Calculated properties

ωB97M-V/SMD//B3LYP-D4 run on Ge–Ge bond cleavage by water in the Ge cluster model GeH2(GeH3)-GeH3 in the aqueous phase, extra explicit H2O: 2, medium: pure water, mechanism: direct with no adduct (remark: this method missed its lab check; ωB97M-V's barriers for Ge and SiGe are far above those from measured etch rates) finished: free energy of activation ΔG_act (25 °C, max. rise from reactants or any prior minimum) = 175.5 kJ/mol, log10 of the pseudo-first-order Eyring rate constant per bond in s⁻¹ at 25 °C in pure water = -18.0